Calculated properties

At the PBEsol on r2SCAN geometries level, an extra Mg atom in organosilicate glass (SiCOH) with two methyl groups to three Si (Fermi level at mid-gap) (remark: not checked against measurements; the glass is a bond-switching model) shows a minimum-energy charge state q of 2 e. According to DD-PBE0, an O vacancy in amorphous In-Ga-Zn oxide (In:Ga:Zn = 1:3:2) (mean over sites) (remark: a learned potential made the glass; not checked against measurements) has a (2+/0) transition level below the conduction band of 0.76 eV, a +2/0 defect level depth below the conduction band edge (positive = below E<sub>C</sub>), after any hop to a lower-energy site in each charge state of 0.61 eV and a (+2/0) level depth below E<sub>C</sub>, both charge states fixed at one site of 0.86 eV. According to HSE06-D3(BJ)//r2SCAN+rVV10 with a CCSD(T) cluster correction, the reaction SiH3(g) + H* → SiH4(g) (abstraction by a radical) at a surface Si atom on hydrogen-terminated Si(111) surface (1.15 nm² surface cell) (remark: not checked against measurements) has a ΔE<sub>ads</sub> of the pre-reaction complex (negative when bound) of -0.16 eV, a reaction energy with reactants and products at infinite separation of -0.56 eV, an energy of reaction with all products still adsorbed, relative to the isolated reactants of -0.74 eV and a desorption energy E<sub>des</sub> of the gaseous product of 0.18 eV. At the HSE06 ΔSCF on r2SCAN+rVV10 geometries level, a C atom (bonded to H, O and C) of intact adsorbed benzaldehyde on SiO<sub>2</sub> (amorphous, dried, strained and exposed Si, free OH: 1.4/nm²) (adsorption density 0.69 nm⁻²) (remark: not checked against measurements; one small patch, and a learned potential made the glass; the surface is metastable, as it has a lower form; at best metastable, as a reacted form is lower; less sure, as electrons probably drifted into a level that the hole pulls down) shows a core-level C 1s binding-energy shift (relative to C bonded to H, O and C in gaseous benzaldehyde) of 0.80 eV.